DFT results

| Formula | Space group | System | Theory | Volume [Å³ per atom] |
|---|---|---|---|---|
| Zr2TiNbSi4 | Pm | - | DFT (PBEsol) | 16.1 |
| rhombohedral Sc3S2 | R-3m | -4.5% biaxial strain in the (10-10) plane | PET-OMAD-S (machine-learned potential) | 17.9 |